Computed values

crystal & symmetry & case & functional & remark & result \\
\hline
bare Mo(110) & - & F atom (bonded to 3 Mo of the surface; one of 3 alike) of reacted ClF3 (split into Cl (on Mo) and 3 × F (on Mo)), coverage 0.89 per nm² & r²SCAN ΔSCF on r²SCAN+rVV10 geometries & not checked against measurements; other products may be lower & shift in fluorine 1s binding energy, referred to the vacuum level by adding the adsorbate-free surface's work function, from the average for nonequivalent Cl-bonded F atoms in ClF$_3$ vapor -3.89 eV; initial-state part of the F 1s shift (relative to F bonded to Cl in gaseous ClF3, the mean over its unlike such atoms, after adding the adsorbate-free surface's work function) -0.68 eV; final-state (screening) part of the F 1s shift (relative to F bonded to Cl in gaseous ClF3, the mean over its unlike such atoms, after adding the adsorbate-free surface's work function) -3.21 eV \\
Ru(0001), with a quarter layer of O in hcp hollows (2×2) & - & F atom (in F3S; bonded to S; one of 3 alike) of reacted SF4 (split into F3S (on Ru) and F (on Ru)), coverage 0.99 per nm² & RPBE ΔSCF on r²SCAN+rVV10 geometries & not checked against measurements; other products may be lower & shift in fluorine 1s binding energy, referred to the vacuum level by adding the adsorbate-free surface's work function, from the average for nonequivalent S-bonded F atoms in SF$_4$ vapor -2.70 eV \\
amorphous SiO$_2$ surface at a coverage of 4.1 Si-CH$_3$ groups per nm² & - & F atom (bonded to C of the surface) of reacted ClF3 (split into ClF (with no bond to the surface), CH3F (with CH3 from the slab, with no bond to the surface) and F (on Si)), coverage 0.69 × 10¹⁴ cm⁻² & PBEsol ΔSCF on r²SCAN+rVV10 geometries & not checked against measurements; one small patch, and a learned potential made the glass; other products may be lower & F 1s binding energy shift relative to the average over inequivalent F atoms bonded to Cl in gas-phase ClF$_3$ -1.96 eV \\
($\bar{1}$11)-oriented monoclinic HfO$_2$ after surface hydroxylation (2.3 × 10¹⁴ terminal and 2.3 × 10¹⁴ bridging OH groups/cm²) & - & F atom (in F4HMoO; bonded to Mo; one of 2 alike) of the adsorbed product of the step O-MoF5* + H2O → O-MoF4(OH)* + HF (earlier: MoF6 binds at O-H and loses F as HF), coverage 0.76 × 10¹⁴ cm⁻² & r²SCAN ΔSCF on r²SCAN+rVV10 geometries & not checked against measurements; the product may have lower forms & F 1s core-electron binding energy shift (ΔCEBE) relative to F bound to Mo in an isolated MoF$_6$ molecule -2.73 eV; F 1s binding-energy shift excluding final-state relaxation, relative to F bound to Mo in gaseous MoF$_6$ -1.50 eV; final-state contribution to the F 1s core-level shift relative to F bonded to Mo in gas-phase MoF$_6$ -1.23 eV \\
amorphous Al$_2$O$_3$ with a surface OH density of 7.2 nm⁻² & - & F atom (bonded to Al of the surface) of reacted F2 (split into 2 × F (on Al)), coverage 0.90 × 10¹⁴ cm⁻² & HSE06 ΔSCF on r²SCAN+rVV10 geometries & not checked against measurements; one small patch, and a learned potential made the glass; the surface is metastable, as it has a lower form; other products may be lower & F 1s core-level shift (CLS) from F bonded to F in the free F$_2$ molecule -6.40 eV \\
bixbyite indium sesquioxide & Ia$\bar{3}$, #206 & H–F defect pair (H$_\text{i}$–F$_\text{i}$), charge 0, atom: F with 3 In at 2.14 to 2.43 Å and 5 O at 2.45 to 2.72 Å, part of the defect & r²SCAN ΔSCF & such values missed their lab check, which had only other elements & F 1s binding energy minus that of fluorine substituting for oxygen in charge state +1 -1.61 eV; initial-state component of the F 1s XPS chemical shift, referenced to fluorine substituting for oxygen in the +1 charge state -1.83 eV; final-state contribution to the F 1s core-level shift relative to F on the O site in charge state +1 0.22 eV \\
NH$_2$- and NH-covered beta-phase Si$_3$N$_4$(0001) (6.0 and 6.0 per nm², respectively) & - & F atom (bonded to Si; F-Si 1.65 Å; one of 2 alike) of intact adsorbed SiF4, coverage 0.67 × 10¹⁴ cm⁻² & r²SCAN ΔSCF on r²SCAN+rVV10 geometries & not checked against measurements & F 1s core-electron binding energy shift (ΔCEBE) relative to F bound to Si in an isolated SiF$_4$ molecule -5.04 eV; F 1s binding-energy shift excluding final-state relaxation, relative to F bound to Si in gaseous SiF$_4$ -3.34 eV; final-state contribution to the F 1s core-level shift relative to F bonded to Si in gas-phase SiF$_4$ -1.70 eV \\
clean NiAl(110) slab & - & F atom (bonded to Si; one of 2 alike) of intact adsorbed SiF4, coverage 1.08 × 10¹⁴ cm⁻² & PBEsol ΔSCF on r²SCAN+rVV10 geometries & not checked against measurements; partly dissociated, with a bond stretched by over 18% & F 1s binding energy shift relative to F bonded to Si in gas-phase SiF$_4$ (work function of the adsorbate-free surface added) -3.99 eV \\
elemental silicon & - & F–Se defect pair (F$_\text{i}$–Se$_\text{Si}$), charge +1, atom: F with 1 Si at 1.62 Å, part of the defect & PBEsol ΔSCF on r²SCAN geometries & such values missed their lab check, which had only other elements; one k-point can split like atoms by about 0.3 eV & F 1s BE shift referenced to the F_i defect with charge +1 -1.98 eV \\
bare (111)-oriented iridium surface & - & F atom (bonded to C; one of 3 alike) of intact adsorbed CF3COOH, coverage 0.98 × 10¹⁴ cm⁻² & RPBE ΔSCF on r²SCAN+rVV10 geometries & not checked against measurements & F 1s binding energy shift relative to F bonded to C in gas-phase CF$_3$COOH (work function of the adsorbate-free surface added) -2.13 eV \\
bare CoSi$_2$(111) slab whose topmost trilayer is Si–Co–Si & - & F atom (bonded to Si of the surface) of adsorbed atomic F, coverage 0.91 × 10¹⁴ cm⁻² & RPBE ΔSCF on r²SCAN+rVV10 geometries & not checked against measurements & F 1s binding energy shift relative to F bonded to H in gas-phase HF (work function of the adsorbate-free surface added) -4.67 eV \\
clean a-InGaZnO$_4$ slab & - & F atom (in a molecule with no bond to the surface; bonded to Cl; 2.0 Å above the adsorbate-free surface's top heavy atom) of intact adsorbed ClF3, coverage 0.86 × 10¹⁴ cm⁻² & PBEsol ΔSCF on r²SCAN+rVV10 geometries & not checked against measurements; one small patch, and a learned potential made the glass; partly dissociated, with a bond stretched by over 18%; at best metastable, as a reacted form is lower; less sure, as electrons probably drifted into a level that the hole pulls down; a charge-transfer final state, so the main line may lie higher & ΔBE(F 1s) vs. F bonded to Cl at 1.61 Å in ClF$_3$(g) -4.00 eV \\